Computed values

Formula & Case & Method & Remark & Surface reaction barrier starting from the adsorbed state [eV] & Transition-state energy relative to the separated reactants [eV] \\
\hline
amorphous SiO2 with 4.1 OH per nm² & reaction Hthd → thd* + H* (by O-H scission, opening one of the surface's Si-O bonds; Hthd = 2,2,6,6-tetramethyl-3,5-heptanedione (enol)), 1.45 nm² cell & HSE06-D3(BJ)//r²SCAN+rVV10 & r2SCAN+rVV10 missed its lab check on barriers; one patch of a glass that a learned potential made; the slab has a lower form & 1.46 & 0.12 \\